Simulation summary

1. Ta4CoP [I422]: r2SCAN small-sphere absorption in water over the 400–700 nm range 12 μm²/μm³, small-sphere absorption in water over the 700–1350 nm range 3.9 μm²/μm³
2. Zn3Ag3Mg2 [Pmmm]: r2SCAN small-sphere absorption in water over the 400–700 nm range 11 μm²/μm³, small-sphere absorption in water over the 700–1350 nm range 2.6 μm²/μm³
3. Pt4Y2La [Immm]: r2SCAN small-sphere absorption in water over the 400–700 nm range 11 μm²/μm³, small-sphere absorption in water over the 700–1350 nm range 7.9 μm²/μm³
4. SnV3Ta2 [P63/mmc]: r2SCAN small-sphere absorption in water over the 400–700 nm range 13 μm²/μm³, small-sphere absorption in water over the 700–1350 nm range 4.1 μm²/μm³
5. GaZn2Rh4Fe [P4/mmm]: r2SCAN small-sphere absorption in water over the 400–700 nm range 13 μm²/μm³, small-sphere absorption in water over the 700–1350 nm range 5.2 μm²/μm³
6. InY2LaC [P4/mmm]: r2SCAN small-sphere absorption in water over the 400–700 nm range 16 μm²/μm³, small-sphere absorption in water over the 700–1350 nm range 4.3 μm²/μm³
7. WV2Nb [Fm-3m]: r2SCAN small-sphere absorption in water over the 400–700 nm range 10 μm²/μm³, small-sphere absorption in water over the 700–1350 nm range 5.6 μm²/μm³
8. InRh2Nd2 [P4/mbm]: r2SCAN small-sphere absorption in water over the 400–700 nm range 15 μm²/μm³, small-sphere absorption in water over the 700–1350 nm range 4.2 μm²/μm³